1. Sn2GeSe6 (space group C2/m), sheet, 2 layers: PET-OMat-S+D3(BJ) (machine-learned potential) cleavage energy 0.40 J/m²
2. Al5In3Ga4As12 (space group #1): WC (remark: doubtful: it includes the strain energy of another functional's geometry) energy of mixing from In2GaAs3 and Al2GaAs3 in the Cm structure 3.131 meV/atom
3. Mg3ZnSe4 (space group #166), point defect V_{Zn}[0], 32-site supercell, all Δμ = 0 relative to the elemental phases: PET-OMat-S (machine-learned potential) defect formation energy 2.25 eV
4. MnP, (001) film, about 9 Å thick, with As for the outermost P: PBE net moment 0.95 μB per atom